Crystal, Symmetry, Case, Theory, Remark, Result, experiment
monoclinic ordered Ge0.1Si0.9, Cm, -, PBEsol, -, directionally averaged hole effective mass (harmonic mean) 0.207 m_e, -
rutile titanium dioxide, -, at 6 GPa, TASK, -, directionally averaged hole effective mass (harmonic mean) 2.412 m_e, "TiO2 (anatase, I41/amd) at ambient pressure: hole mass 0.8 m_e"
orthorhombic KCO2, Pbam, +4.5% shear strain between [010] and [001], revPBE, doubtful, directionally averaged hole effective mass (harmonic mean) 3.275 m_e, -
tetragonal SrAl2HfO6, I-42m, -, r²SCAN, -, directionally averaged hole effective mass (harmonic mean) 1.009 m_e, -
Ga2Al2NP3, Cm, -, PBEsol+D3, -, directionally averaged hole effective mass (harmonic mean) 0.308 m_e, -
monoclinic Ge2SiN4, Cc, -, r²SCAN, doubtful, directionally averaged hole effective mass (harmonic mean) 1.304 m_e, -
tetragonal PbZrO3 (lead zirconate), I4/m, -, r²SCAN+rVV10, -, directionally averaged hole effective mass (harmonic mean) 1.105 m_e, -
NiSnNb2O8, C2/m, "+1% biaxial strain in the (001) plane, other dimensions held", PBE+U, -, directionally averaged hole effective mass (harmonic mean) 1.488 m_e; max. atomic spin moment ms 1.751 μ_B, -
tetragonal ordered Ca0.5Sr0.5ZrO3, P4/mmm, at 3 GPa, PBE, doubtful, directionally averaged hole effective mass (harmonic mean) 1.280 m_e, -
CsI, Fm-3m, -, LAK, -, directionally averaged hole effective mass (harmonic mean) 1.247 m_e, -
tetragonal CsKMgSe2, P-4m2, at 1.5 GPa, LDA, doubtful, directionally averaged hole effective mass (harmonic mean) 1.171 m_e, -
tetragonal Al4NPAs2, I-4, -, r²SCAN, doubtful, directionally averaged hole effective mass (harmonic mean) 1.199 m_e, -
trigonal ordered W0.5Mo0.5S0.5Se1.5, P3m1, +1.5% biaxial strain in the (0001) plane, GFN1-xTB (tight binding), -, directionally averaged hole effective mass (harmonic mean) 0.754 m_e; E_strain 4.751 meV/atom; mean in-plane stress σ∥ (positive = tensile) 2.636 GPa, -
Sr3MgPtO6, R-3c, -2.4% uniaxial strain along [1-100], PBE, doubtful, directionally averaged hole effective mass (harmonic mean) 1.845 m_e, -
wurtzite aluminum nitride, P6_3mc, +0.5% biaxial strain in the (10-10) plane, revPBE+D3(BJ), -, directionally averaged hole effective mass (harmonic mean) 0.679 m_e; E_strain 0.688 meV/atom; mean in-plane stress σ∥ (positive = tensile) 2.017 GPa, -
monoclinic La2YAlO6, C2/m, -, mBJ, -, directionally averaged hole effective mass (harmonic mean) 1.443 m_e, -
rhombohedral CdHfP2, R3m, at 1 GPa, PBE, doubtful, directionally averaged hole effective mass (harmonic mean) 0.870 m_e, -
bridgmanite (MgSiO3), Pnma, -, mBJ, -, directionally averaged hole effective mass (harmonic mean) 1.732 m_e, -
pyrite-type HAlO2, -, "+2.4% uniaxial strain along [001], other dimensions held", SCAN, -, directionally averaged hole effective mass (harmonic mean) 1.117 m_e; E_strain 4.832 meV/atom; σ_uniaxial (tensile > 0) 10.49 GPa, -
tetragonal BaHfO2S, P4/mmm, -, PBE, doubtful, directionally averaged hole effective mass (harmonic mean) 1.574 m_e, -
tetragonal BSbO4, I4_1/amd, -, r²SCAN+D3(BJ), -, directionally averaged hole effective mass (harmonic mean) 1.754 m_e, -
orthorhombic Cs2HgSe2, Pbam, -, PBE, -, directionally averaged hole effective mass (harmonic mean) 3.103 m_e, -
NaLiTaNbSe6, R3, -, PBEsol, -, directionally averaged hole effective mass (harmonic mean) 0.387 m_e, -
rock salt rubidium fluoride, Fm-3m, -, PBE, doubtful, directionally averaged hole effective mass (harmonic mean) 3.283 m_e, -
orthorhombic Th2CeO6, Immm, -1.6% uniaxial strain along [001], r²SCAN, doubtful, directionally averaged hole effective mass (harmonic mean) 1.280 m_e, -
tetragonal ordered Sn0.1Si0.4Ge0.5, I-4, -, LDA, -, directionally averaged hole effective mass (harmonic mean) 0.142 m_e; arithmetic mean of the Voigt and Reuss shear moduli 56.78 GPa; modulus of elasticity (Hill average) 137.4 GPa; elastic stiffness constant C11 145.0 GPa; elastic stiffness constant C12 41.00 GPa, -
tetragonal ScBiO2Se, I4mm, -, PBEsol, -, directionally averaged hole effective mass (harmonic mean) 0.456 m_e, -
trigonal ordered CuIn0.5Al0.5O2, P-3m1, -, vdW-DF-C09, doubtful, directionally averaged hole effective mass (harmonic mean) 3.517 m_e, -
YScInN3, Imm2, +5.4% shear strain between [001] and [100], r²SCAN+rVV10, -, directionally averaged hole effective mass (harmonic mean) 0.624 m_e; E_strain 9.131 meV/atom; shear stress τ 4.139 GPa, -
trigonal ordered In0.5Al0.5Y2N3, P3m1, -, PBEsol, -, directionally averaged hole effective mass (harmonic mean) 2.191 m_e, -
hexagonal BaGaBO3H2, P6_3/m, -, PBEsol, -, directionally averaged hole effective mass (harmonic mean) 1.814 m_e, -
hexagonal Al5C3N, P6_3/mmc, +2% uniaxial strain along [0001], PBEsol, -, directionally averaged hole effective mass (harmonic mean) 0.684 m_e; E_strain 3.949 meV/atom; σ_uniaxial (tensile > 0) 5.625 GPa, -